1. YInSnCl6 (P312): hybrid DFT (HSE06) calculated energy band gap 4.0 eV
2. Sr$_3$PdCu (P2$_1$/m): DFT (r2SCAN) (remark: metallic, and in good metals electrons carry most of the heat) Pugh's ratio B/G 1.87, longitudinal sound velocity v$_L$ 3.07 km/s, shear sound velocity 1.72 km/s, average elastic wave velocity v$_m$ 1.91 km/s, Debye characteristic temperature 177 K, κ$_{min}$ 0.35 W/m-K
3. Y6SnTe2Se3 (C2/m): r2SCAN+rVV10 interband contribution to ε$_2$ at 3 eV 6.9, interband contribution to ε$_2$ at 5 eV 7.6
4. HgBF4 (C2/m): r2SCAN+rVV10 formation energy relative to the convex hull 0.0 meV per atom, atomization energy per atom 4.32 eV atom⁻¹, D$_{calc}$ 5.82 g/cm^3, spin-orbit-corrected formation energy per atom -2.545 eV atom⁻¹
5. Co5GaAl2B2 (P4/mbm): DFT (r2SCAN) density of states at the Fermi level 0.15 per eV per atom
6. Ag$_3$Zn$_4$Ga (P4/mmm): DFT (r2SCAN) ⟨q$_{Bader}$⟩(Ag) -0.22 e, ⟨q$_{Bader}$⟩(Zn) 0.20 e, ⟨q$_{Bader}$⟩(Ga) -0.11 e
7. BaCrS$_3$ (P6$_3$/mmc): hybrid DFT (HSE06) calculated energy band gap 0.0 eV
8. HfMn$_4$Ni$_{15}$ (P4/mmm): DFT (r2SCAN) heat of formation -0.2 eV atom⁻¹
9. GdBiSe3 (R3m): r2SCAN+rVV10 shifted to the HSE06 gap calculated onset energy in excess of the band gap E$_g$ 0.11 eV, photon energy at which the direct absorption coefficient reaches 10 μm⁻¹ 2.28 eV, α at 589 nm (direct transitions only) 5.6 per μm, ideal solar conversion efficiency of a 0.5 micron thick PV cell without phonon-assisted absorption 26.9 %
10. BaBi$_{15}$Ti$_{12}$O$_{48}$ (P1): hybrid DFT (HSE06) largest sphere-integrated O moment magnitude 0.21 μ_B, largest sphere-integrated Bi moment magnitude 0.10 μ_B
11. ZrTi$_2$Mn (P4/mmm): DFT (r2SCAN) magnetic moment 0.0 μB per atom
12. CuAs2O4 (P42/mbc): DFT (r2SCAN) absolute difference between majority- and minority-spin VBM energies 0.05 eV, energy separation between the spin-up and spin-down conduction band minima 1.58 eV
13. Ti$_6$CoSe$_2$ (P-62m): DFT (r2SCAN) average Bader volume of Ti 12.2 Å3, average Bader volume of Co 20.4 Å3, average Bader volume of Se 22.5 Å3
14. NpSeBr$_9$ (P2$_1$/m): r2SCAN+rVV10 Np spin moment magnitude (with SOC) 2.15 μ_B, total m$_s$ (with SOC) 1.91 μB per formula unit
15. BiSe$_2$ (C2/m): r2SCAN+rVV10 CBM effective mass 0.22 m_0
16. NaAgZrCl$_6$ (P-31c): r2SCAN+rVV10 shifted to the HSE06 gap photon energy at which the direct absorption coefficient reaches 1 μm⁻¹ 3.92 eV, calculated onset energy in excess of the band gap E$_g$ 0.06 eV, photon energy at which the direct absorption coefficient reaches 10 μm⁻¹ 3.95 eV, α at 589 nm (direct transitions only) 0.00 per μm, ideal solar conversion efficiency of a 0.5 micron thick PV cell without phonon-assisted absorption 0.1 %
17. Sc4NiCu3 (P4/mmm): DFT (r2SCAN) volume 17 Å^3/atom
18. CrMn$_2$Si$_6$ (C222): DFT (r2SCAN) unsigned quadrupole coupling constant (QCC) of Mn 3.16 MHz, highest-frequency Mn NQR line 0.947 MHz
19. MgRhGe (P4/nmm): DFT (r2SCAN) interband contribution to ε$_2$ at 0.5 eV 25, interband contribution to ε$_2$ at 0.75 eV 14, interband contribution to ε$_2$ at 1 eV 17, interband contribution to ε$_2$ at 1.25 eV 18, interband contribution to ε$_2$ at 1.5 eV 18, interband contribution to ε$_2$ at 2 eV 17
20. Cs$_3$Li$_2$PuBr$_8$ (P-3m1): r2SCAN+U absolute difference between majority- and minority-spin VBM energies 0.01 eV, energy separation between the spin-up and spin-down conduction band minima 1.70 eV
21. KSnIO$_6$ (P312): hybrid DFT (HSE06) calculated smallest direct gap 4.32 eV, calculated E$_g$^SOC 4.23 eV, calculated min. direct gap (incl. SOC) 4.33 eV
22. YZnIn (P6$_3$mc): DFT (r2SCAN) In-site V$_{zz}$ 6.99 ×10²¹ V/m², (V$_{xx}$ − V$_{yy}$)/V$_{zz}$ at the In site 0.00, unsigned quadrupole coupling constant (QCC) of In 130 MHz, highest-frequency In NQR line 21.7 MHz
23. Sr2CdTeO6 (P21/c): r2SCAN + SOC hole-band spin splitting 0.00 meV, linear-in-k valence-band spin-splitting parameter 0.00 eV Å, conduction-electron spin splitting 0.00 meV, spin-splitting parameter α of the conduction band 0.00 eV Å
24. WMoTeSe$_3$ (P3m1): r2SCAN+rVV10 shifted to the HSE06 gap calculated onset energy in excess of the band gap E$_g$ 0.53 eV, photon energy at which the direct absorption coefficient reaches 10 μm⁻¹ 1.75 eV, α at 589 nm (direct transitions only) 16 per μm, ideal solar conversion efficiency of a 0.5 micron thick PV cell without phonon-assisted absorption 17.6 %
25. CsYSiS$_4$ (P2$_1$): r2SCAN+rVV10 average Bader volume of Cs 38.0 Å3, average Bader volume of Y 14.7 Å3, average Bader volume of Si 5.4 Å3, average Bader volume of S 31.8 Å3
26. Y$_6$Ru$_5$Pt (Immm): DFT (r2SCAN) ⟨q$_{Bader}$⟩(Y) 1.55 e, ⟨q$_{Bader}$⟩(Ru) -1.49 e, ⟨q$_{Bader}$⟩(Pt) -1.80 e
27. CaSb$_4$Te$_7$ (P-3m1): hybrid DFT (HSE06) calculated smallest direct gap 0.61 eV, calculated E$_g$^SOC 0.16 eV, calculated min. direct gap (incl. SOC) 0.16 eV
28. Cs4NpF10 (I4/m): r2SCAN+U average Bader volume of Cs 36.7 Å3, average Bader volume of Np 13.2 Å3, average Bader volume of F 16.3 Å3
29. Zr$_6$Co$_2$Zn (Immm): DFT (r2SCAN) ρλ along the worst axis 33.7 ×10⁻¹⁶ Ω m², current spin polarization -2 %
30. ErCl$_3$ (C2/m): r2SCAN+rVV10 shifted to the HSE06 gap (remark: 4f levels left out) photon energy at which the direct absorption coefficient reaches 1 μm⁻¹ 6.41 eV, calculated onset energy in excess of the band gap E$_g$ 0.36 eV, photon energy at which the direct absorption coefficient reaches 10 μm⁻¹ 6.64 eV, α at 589 nm (direct transitions only) 0.00 per μm, ideal solar conversion efficiency of a 0.5 micron thick PV cell without phonon-assisted absorption 0.0 %
31. Sr2MgCu3Sn4 (P-4m2), 119Sn Mössbauer spectrum: DFT (r2SCAN) site-averaged isomer shift δ$_{IS}$ (CaSnO$_3$ or SnO$_2$ reference) 1.96 mm/s
32. MgIn$_5$S$_8$ (F-43m): DFT (r2SCAN) reflectance at a wavelength of 450 nm 21 %, reflectance at a wavelength of 550 nm 17 %, reflectance at a wavelength of 633 nm 14 %, reflectance at a wavelength of 650 nm 13 %